Simulation summary

crystal & case & functional & remark & stable charge with the Fermi level at the VBM of 4H-SiC [e] & stable charge with the Fermi level at the CBM of 4H-SiC [e] \\
\hline
H_i near the SiO2/4H-SiC(1-100) interface & 0.1 Å into the 4H-SiC from interface 1, bonded to 1 O at charge +1, bonded to 1 O at charge -1 & HSE06 hybrid DFT & one site in one model; shallow levels aren't counted; the H stays a proton, with its electrons on the stack's own atoms; its depth differs with its charge & 1 & -1 \\